Simulation summary

crystal	symmetry	functional	result
Al12K3N10O4	P-42m, no. 111	DFT-r2SCAN	volume 15.9 Å³/atom
CsNiO9V3	P-6c2, no. 188	DFT-r2SCAN	bulk modulus 52 GPa
OTi5(3 1 1) surface	C2/c, no. 15	DFT-r2SCAN	surface energy 2.13 J/m2
orthorhombic PdSe2	Pbca	r2SCAN+rVV10	bulk modulus 45 GPa
Ga2Hf6Lu4N5(0 0 1) surface	C2/m, no. 12	DFT-PBEsol	surface energy 1.55 J/m2
Ge3Sc2Ti3(10-11) surface	P63/mcm, no. 193	DFT-r2SCAN	surface energy 1.45 J/m2
F3O6SbTa2	P-3c1, no. 165	DFT-HSE06	theoretical least direct gap 5.81 eV
O9Rh2Te3	P63/m, no. 176	DFT-r2SCAN	formation energy -0.92 eV/atom